DFT results

| crystal | case | functional | remark | C_Q(⁶⁷Zn) [MHz] |
|---|---|---|---|---|
| amorphous InGaZnO4 of low density (5.53 g/cm³) | Zn atom (bonded to 5 O; to 4 O without the defect; 3.99 Å from the defect) at an O vacancy (charge 0; the missing O was bonded to 3 In and 1 Ga; nearest metals In at 2.2 Å, Ga at 2.2 Å, In at 2.4 Å, In at 2.8 Å and In at 3.0 Å) | LAK on r²SCAN geometries | such values missed their lab check; a learned potential made the glass | 21.0 |